Calculated properties

InPbNaCl6 (P-31c) by r2SCAN+rVV10 => average electron effective mass 0.89 m0